Calculated properties

Q: What does r2SCAN+rVV10 give for Mn$_4$NbTi (space group No. 216) (remark: doubtful)?
A: The density of electronic states g(E) within roughly 0.2 eV on either side of the Fermi level is 0.505 states/eV per atom, the DOS spin polarization near E$_F$ is 46.24 % and the largest single-site spin moment (m$_{max}$) is 1.961 Bohr magnetons.

Task: estimate the r2SCAN result for Bi$_4$CuPd$_3$Sr$_2$ (space group No. 115) (-0.8% strain applied along the [100] axis).
Answer: c 11.15 Å, density 9.126 g/cm^3, average nearest-neighbor distance ⟨d$_{NN}$⟩ 2.903 Å, shortest bond length from Pd to its first coordination sphere 2.713 Å, maximum first-shell Pd–neighbour separation r$_{max}$ 2.803 Å and average Poisson strain 0.331 %